Simulation summary

According to r2SCAN+rVV10, CuO5PV in Cc has a total magnetic moment per atom of 0.12 μB/atom.
At the DFT-PBE level, N4Sr3W in P-421c shows a total magnetic moment per atom of 0.00 μB/atom.
According to DFT-r2SCAN, AgBaFSe in P4/nmm has a total magnetic moment per atom of 0.00 μB/atom.
According to DFT-r2SCAN, LiO5RbSi2 in P21 has a total magnetic moment per atom of 0.00 μB/atom.
According to vdW-DF-cx, CuI in Pm has a total magnetic moment per atom of 0.00 μB/atom.
According to r2SCAN+D4, Ag2BiTeI3 in Amm2 has a total magnetic moment per atom of 0.00 μB/atom.
According to r2SCAN+rVV10, ILa in P63/mmc has a total magnetic moment per atom of 0.00 μB/atom.
At the r2SCAN+rVV10 level, Cl6CsScTl2 in F-43m shows a total magnetic moment per atom of 0.00 μB/atom.